First-principles data

NaBiV2O6 in I4mm
functional: DFT-r2SCAN
maximum on-site magnetic moment: 0.69 Bohr magnetons
μ_0M_s: 0.00 T
magnetic energy difference ΔE = E_other − E_FM (lowest-energy other order): -12 meV per magnetic atom

Zr3Cu4Cd in P4/mmm
functional: DFT-r2SCAN
maximum on-site magnetic moment: 0.43 Bohr magnetons
μ_0M_s: 0.00 T
absolute spin polarisation at the Fermi level: 0.0 %
magnetic energy difference ΔE = E_other − E_FM (lowest-energy other order): -2.3 meV per magnetic atom

Na23Tb3Mn10O36 in P1
functional: r²SCAN+U
remark: 4f moments left out; the magnetic order is undecided
maximum on-site magnetic moment: 2.75 Bohr magnetons
μ_0M_s: 0.00 T
magnetic energy difference ΔE = E_other − E_FM (lowest-energy other order): -1 meV per magnetic atom

FeCo3B4 in Pmm2
functional: DFT-r2SCAN
maximum on-site magnetic moment: 1.35 Bohr magnetons
μ_0M_s: 0.04 T
absolute spin polarisation at the Fermi level: 20 %